Computed values

[B2GP-PLYP-D3(BJ)//ωB97X-D3(BJ)] gaseous MoSCl4, name: tetrachlorosulfidomolybdenum (remark: not checked against measurements; spin-contaminated): vertical IP = 10.71 eV
[B2GP-PLYP-D3(BJ)//ωB97X-D3(BJ)] gaseous MoH2, name: molybdenum dihydride (remark: not checked against measurements): vertical IP = 8.24 eV, adiabatic ionisation potential (AIP) for forming the rearranged cation = 6.96 eV, vertical electron affinity EA_v = 0.30 eV, adiabatic electron affinity Eea = 0.93 eV, first VDE of the corresponding monoanion = 2.06 eV